Formula & Symmetry & Method & Result \\
\hline
BaLaFeO4 & Pnma & r²SCAN+U & m$_{e}$* along b 5.1 m_0; electron effective mass along [100] 13 m_0 \\
Sr8AsN4 & C2/m & r²SCAN+rVV10 & ρλ figure of merit along the worst transport axis 372 ×10⁻¹⁶ Ω m²; current spin polarization 1 % \\
Sn6As2Te3S & C2/m & r²SCAN+rVV10 & N(E$_{F}$) with SOC 0.42 per eV per atom \\
YTaIr$_{2}$Sb$_{2}$ & Pmn2$_{1}$ & r2SCAN & elastic stiffness constant C$_{44}$ 64.9 GPa; elastic stiffness constant C$_{55}$ 70.6 GPa; elastic stiffness constant C$_{66}$ 64.8 GPa \\
rhombohedral BaCN$_{2}$ & - & r2SCAN & zz component of the N electric-field-gradient tensor in its principal axis system -1.08 ×10²¹ V/m²; η of the EFG at N 0.77; magnitude of e²qQ/h at the N site 0.532 MHz; frequency of the uppermost N NQR line 0.502 MHz \\
C6H10N2Na2O10S2Zn & P21/c & r²SCAN+rVV10 & zz component of the Na electric-field-gradient tensor in its principal axis system 0.94 ×10²¹ V/m²; η of the EFG at Na 0.40; magnitude of e²qQ/h at the Na site 2.37 MHz; frequency of the uppermost Na NQR line 1.22 MHz; zz component of the Zn electric-field-gradient tensor in its principal axis system -5.50 ×10²¹ V/m²; η of the EFG at Zn 0.93 \\
Ca$_{4}$SiP & P4/mmm & r2SCAN & zz component of the P electric-field-gradient tensor in its principal axis system -0.34 ×10²¹ V/m²; η of the EFG at P 0.00 \\
Na3Ni2PdO6 & C2/m & r²SCAN+U & atomic volume 10 Å³/atom \\